Computed values

The initial uptake of tricarbonyl(trimethylenemethane)ruthenium after the inhibitor aniline (100 Pa; a full layer wherever it stays) on bare TiN(100) versus amorphous SiO2 with 4.1 OH per nm² (gas-phase precursor at a pressure of 10 Pa) was studied in transition-state theory on r²SCAN+rVV10 (no better than guessing on published processes) (remark: this method missed its lab check on sticking probabilities; first steps on ideal surfaces, not a film's selectivity; one patch of a glass that a learned potential made; the limits are for a further step that takes 1 s or no time; the reference surface relaxed to a lower form; the slab has a lower form; this approach missed its lab check on selectivity; uptake on TiN(100) is rough), where its log₁₀ of uptake rate on TiN(100) over SiO2 (lower limit, 250 °C) equals -39.6, its log₁₀ of uptake rate on TiN(100) over SiO2 (lower limit, 350 °C) equals -33.3, its upper bound on log10(r_TiN(100)/r_SiO2) at 250 °C equals -38.1 and its upper bound on log10(r_TiN(100)/r_SiO2) at 350 °C equals -30.1.